Calculated properties

formula, space group, system, method, remark, result
"initially bare CoSi2(111), ending in a Si-Co-Si trilayer, after adsorbing 8.2 H per nm²", -, surface area of 1.10 nm² per cell, RPBE//r²SCAN+rVV10, -, work function 4.14 eV; change in work function from the unmodified surface -0.91 eV
Si4O5N2 on Si(001), -, "Si dangling bond (backed by three Si, a centre of the Pb family) near the interface, 0.9 Å into the Si from interface 1, total charge 0, reaction: Si-H + HF → Si-F + H2", r²SCAN+rVV10 + transition-state theory with a kT/h prefactor, one path at one site in one model; not checked against measurements, log10 of the zero-point-corrected reverse rate per second (at 125 °C) -11.2; log10 of the zero-point-corrected reverse rate per second (at 400 °C) -1.1
a-InGaZnO4 obtained at a quenching rate of 270 K ps⁻¹, -, "Zn atom (bonded to 5 O at 1.89 to 2.20 Å), quenched sample no. 7, free of defects", LAK on r²SCAN geometries, such values missed their lab check; a learned potential made the glass, quadrupole coupling C_Q of ⁶⁷Zn -6.6 MHz
ScFeB4, Pbam, "r2SCAN structure, axes c < a < b", r²SCAN, -, "product ρλ of resistivity and mean free path (constant mean free path, along a) 24.1 ×10⁻¹⁶ Ω m²; product ρλ of resistivity and mean free path (constant mean free path, along b) 22.2 ×10⁻¹⁶ Ω m²; product ρλ of resistivity and mean free path (constant mean free path, along c) 27.0 ×10⁻¹⁶ Ω m²; product ρλ of resistivity and mean free path (constant mean free path, from the conductivity's mean over directions) 24.2 ×10⁻¹⁶ Ω m²"
2H-MoSe2, -, "substitutional tin on the selenium site, dopant-favourable growth limit, (Δμ_Sn, Δμ_Se) = (0, -1.13) eV with respect to the elements", r²SCAN+rVV10 with HSE06 band edges, not checked against measurements, formation energy with Fermi level at valence band top (charge 0) 1.77 eV; formation energy with Fermi level at valence band top (charge -1) 2.41 eV; formation energy with Fermi level at valence band top (charge -2) 3.40 eV; formation energy with Fermi level in mid gap 1.71 eV
the gas-phase dissociative ionization e⁻ + TaHF → TaF + H⁺ + 2 e⁻, -, -, PBE0-D3(BJ)//ωB97X-D3(BJ), not checked against measurements; a ground state's spin is unsure, thermochemical threshold energy at 0 K 16.55 eV
"dehydrated amorphous SiO2 with 1.4 free OH groups per nm² and strained, exposed Si atoms", -, "reaction O-H* + Ge2H6 → O-GeH3* + GeH4, 1.45 nm² supercell, gas pressure 10 Pa", transition-state theory on rev-vdW-DF2//r²SCAN+rVV10, this method missed its lab check on sticking probabilities; one patch of a glass that a learned potential made; the slab has a lower form; with estimated vibrations, "log10 of the net rate per site in s⁻¹, ignoring competing reactions (150 °C) -20.3; log10 of the net rate per site in s⁻¹, ignoring competing reactions (250 °C) -16.6; log10 of the net rate per site in s⁻¹, ignoring competing reactions (350 °C) -14.1; log10 of the net rate per site in s⁻¹, ignoring competing reactions (450 °C) -12.2"
clean Si(100)-p(2×2) surface with asymmetric dimers, -, "S atom (in F3S; bonded to 3 F, and to Si of the surface) of reacted SF6 (split into F3S (on Si) and 3 × F (on Si)), adsorption density 0.85 nm⁻²", r²SCAN ΔSCF on r²SCAN+rVV10 geometries, not checked against measurements; other products may be lower, initial-state part of the S 2p3/2 shift (relative to S bonded to 6 F in gaseous SF6) -5.62 eV